First-principles data

| Formula | Method | Remark | Result |
|---|---|---|---|
| zinc gallium indium aluminum oxide glass (Ga/(Zn+Ga+In+Al) = 0.31, In/(Zn+Ga+In+Al) = 0.25, Al/(Zn+Ga+In+Al) = 0.05) | r2SCAN+rVV10 | a learned potential made the glass | density (d) 5.608 g/cm^3; Young's modulus of elasticity 94.466 GPa; average cation coordination number 4.590; average bond distance 1.994 Å; formation energy per atom -1.843 eV per atom |
| S-Sb-Ge glass (37 at.% Sb and 14 at.% Ge, balance S) | r2SCAN+rVV10 | a learned potential made the glass | mass per unit volume 4.23 g/cm^3 |
| amorphous Ge38As7Se55 | r2SCAN+rVV10 | a learned potential made the glass | mass per unit volume 4.52 g/cm^3 |
| Fe-Co-Zr-Nb glass (30 at.% Co, 14 at.% Zr and 10 at.% Nb, balance Fe) | DFT-r2SCAN | a learned potential made the glass | density (d) 7.935 g/cm^3; average atomic coordination 12.545; average bond distance 2.698 Å; formation energy per atom 0.037 eV per atom |
| tantalum germanium oxide glass (Ge/(Ta+Ge) = 0.26) | r2SCAN+rVV10 | a learned potential made the glass | mass per unit volume 6.70 g/cm^3 |
| HfAlZrON glass (26.1 at.% Hf, 7 at.% Al, 3.7 at.% Zr, 49.3 at.% O and 13.9 at.% N) | r2SCAN+rVV10 | a learned potential made the glass | density (d) 8.464 g/cm^3; Young's modulus of elasticity 156.757 GPa; average cation coordination number 5.936; average bond distance 2.090 Å; formation energy per atom -3.155 eV per atom |
| amorphous Sb23As19Se58 | r2SCAN+rVV10 | a learned potential made the glass | density (d) 4.829 g/cm^3; Young's modulus of elasticity 16.344 GPa; average atomic coordination 2.497; average bond distance 2.555 Å; formation energy per atom -0.112 eV per atom |
| tantalum hafnium niobium oxide glass (Hf/(Ta+Hf+Nb) = 0.23, Nb/(Ta+Hf+Nb) = 0.2) | r2SCAN+rVV10 | a learned potential made the glass | density (d) 7.317 g/cm^3; Young's modulus of elasticity 103.146 GPa; average cation coordination number 5.897; average bond distance 2.005 Å; formation energy per atom -3.126 eV per atom |
| aluminum silicon yttrium tantalum oxide glass (Si/(Al+Si+Y+Ta) = 0.28, Y/(Al+Si+Y+Ta) = 0.26, Ta/(Al+Si+Y+Ta) = 0.17) | a learned potential | - | mass per unit volume 4.358 g/cm^3; number density (ρN) 74.838 atoms/nm³; average cation coordination number 5.074 |
| amorphous Co72P17Nb6C5 | DFT-r2SCAN | a learned potential made the glass | mass per unit volume 8.08 g/cm^3 |
| Se-Ge-As glass (12 at.% Ge and 5 at.% As, balance Se) | r2SCAN+rVV10 | a learned potential made the glass | density (d) 4.273 g/cm^3; Young's modulus of elasticity 14.641 GPa; average atomic coordination 2.290; average bond distance 2.379 Å; formation energy per atom -0.036 eV per atom |
| SiYON glass (31.6 at.% Si, 6.9 at.% Y, 37.5 at.% O and 24 at.% N) | r2SCAN+rVV10 | a learned potential made the glass | mass per unit volume 3.19 g/cm^3 |
| amorphous As32Ge18Se31S19 | r2SCAN+rVV10 | a learned potential made the glass | density (d) 4.042 g/cm^3; Young's modulus of elasticity 20.192 GPa; average atomic coordination 2.673; average bond distance 2.380 Å; formation energy per atom -0.108 eV per atom |
| Zr-Co-Ni glass (36 at.% Co and 14 at.% Ni, balance Zr) | DFT-r2SCAN | a learned potential made the glass | density (d) 7.583 g/cm^3; average atomic coordination 12.16; average bond distance 2.870 Å; formation energy per atom -0.158 eV per atom |
| S-Ge-Te glass (32 at.% Ge and 20 at.% Te, balance S) | r2SCAN+rVV10 | a learned potential made the glass | mass per unit volume 3.65 g/cm^3 |
| amorphous Si29.1Zn6.4O64.5 | r2SCAN+rVV10 | a learned potential made the glass | mass per unit volume 2.58 g/cm^3 |
| S-As-Ge-Te glass (28 at.% As, 21 at.% Ge and 21 at.% Te, balance S) | r2SCAN+rVV10 | a learned potential made the glass | density (d) 4.202 g/cm^3; Young's modulus of elasticity 21.177 GPa; average atomic coordination 2.700; average bond distance 2.430 Å; formation energy per atom -0.058 eV per atom |
| zirconium lanthanum aluminum hafnium oxide glass (La/(Zr+La+Al+Hf) = 0.22, Al/(Zr+La+Al+Hf) = 0.2, Hf/(Zr+La+Al+Hf) = 0.14) | r2SCAN+rVV10 | a learned potential made the glass | mass per unit volume 5.87 g/cm^3 |
| germanium niobium hafnium oxide glass (Nb/(Ge+Nb+Hf) = 0.26, Hf/(Ge+Nb+Hf) = 0.12) | r2SCAN+rVV10 | a learned potential made the glass | density (d) 4.446 g/cm^3; Young's modulus of elasticity 64.970 GPa; average cation coordination number 4.723; average bond distance 1.859 Å; formation energy per atom -2.255 eV per atom |
| amorphous Sb27As22Sn15Te36 | r2SCAN+rVV10 | a learned potential made the glass | mass per unit volume 5.91 g/cm^3 |
| amorphous Ca68Zr20B7Mg5 | DFT-r2SCAN | a learned potential made the glass; the alloy has partly unmixed | mass per unit volume 2.21 g/cm^3 |
| titanium hafnium tungsten tantalum oxide glass (Hf/(Ti+Hf+W+Ta) = 0.31, W/(Ti+Hf+W+Ta) = 0.15, Ta/(Ti+Hf+W+Ta) = 0.09) | r2SCAN+rVV10 | a learned potential made the glass | mass per unit volume 6.33 g/cm^3 |
| tin indium zinc tungsten oxide glass (In/(Sn+In+Zn+W) = 0.29, Zn/(Sn+In+Zn+W) = 0.17, W/(Sn+In+Zn+W) = 0.1) | r2SCAN+rVV10 | a learned potential made the glass | density (d) 6.629 g/cm^3; Young's modulus of elasticity 103.106 GPa; average cation coordination number 5.514; average bond distance 2.064 Å; formation energy per atom -1.805 eV per atom |
| Zr-Ta glass (42 at.% Ta, balance Zr) | DFT-r2SCAN | a learned potential made the glass | density (d) 10.090 g/cm^3; average atomic coordination 12.48; average bond distance 3.117 Å; formation energy per atom 0.171 eV per atom |
| calcium aluminum silicon oxide glass (Al/(Ca+Al+Si) = 0.33, Si/(Ca+Al+Si) = 0.31) | r2SCAN+rVV10 | a learned potential made the glass | mass per unit volume 2.82 g/cm^3 |
| silicon boron zirconium oxide glass (B/(Si+B+Zr) = 0.21, Zr/(Si+B+Zr) = 0.05) | r2SCAN+rVV10 | a learned potential made the glass | density (d) 2.290 g/cm^3; Young's modulus of elasticity 54.615 GPa; average cation coordination number 3.813; average bond distance 1.599 Å; formation energy per atom -2.912 eV per atom |
| hafnium zirconium niobium oxide glass (Zr/(Hf+Zr+Nb) = 0.15, Nb/(Hf+Zr+Nb) = 0.14) | r2SCAN+rVV10 | a learned potential made the glass | density (d) 8.236 g/cm^3; Young's modulus of elasticity 144.042 GPa; average cation coordination number 6.430; average bond distance 2.100 Å; formation energy per atom -3.593 eV per atom |
| aluminum hafnium oxide glass (Al0.95Hf0.05O1.525) | r2SCAN+rVV10 | a learned potential made the glass | mass per unit volume 3.63 g/cm^3 |
| As-S-Ge-Se glass (26 at.% S, 24 at.% Ge and 20 at.% Se, balance As) | r2SCAN+rVV10 | a learned potential made the glass | mass per unit volume 3.93 g/cm^3 |
| aluminum zinc indium oxide glass (Zn/(Al+Zn+In) = 0.34, In/(Al+Zn+In) = 0.31) | r2SCAN+rVV10 | a learned potential made the glass | density (d) 5.175 g/cm^3; Young's modulus of elasticity 112.345 GPa; average cation coordination number 4.643; average bond distance 1.983 Å; formation energy per atom -2.244 eV per atom |
| zirconium hafnium titanium oxide glass (Zr0.54Hf0.27Ti0.19O2) | r2SCAN+rVV10 | a learned potential made the glass | mass per unit volume 6.28 g/cm^3 |
| amorphous Sb20Si16Se64 | r2SCAN+rVV10 | a learned potential made the glass | mass per unit volume 4.29 g/cm^3 |